Computed values

- Pd5B2 in C2/c: r2SCAN meta-GGA rms displacement along one axis at 298 K (Pd) 0.077 Å, rms displacement along one axis at 298 K (B) 0.097 Å
- potassium germanium fluoride (K$_2$GeF$_6$) in P-3m1, no. 164: r2SCAN meta-GGA rms displacement along one axis at 298 K (K) 0.137 Å, rms displacement along one axis at 298 K (Ge) 0.103 Å, rms displacement along one axis at 298 K (F) 0.138 Å
- Rb$_2$Al$_2$Sb$_2$O$_7$ in P-3m1, no. 164: r2SCAN meta-GGA rms displacement along one axis at 298 K (Rb) 0.125 Å, rms displacement along one axis at 298 K (Al) 0.094 Å, rms displacement along one axis at 298 K (Sb) 0.097 Å, rms displacement along one axis at 298 K (O) 0.120 Å
- Fe$_3$OF$_5$ in C2/m, no. 12: r2SCAN+U rms displacement along one axis at 298 K (Fe) 0.079 Å, rms displacement along one axis at 298 K (O) 0.092 Å, rms displacement along one axis at 298 K (F) 0.103 Å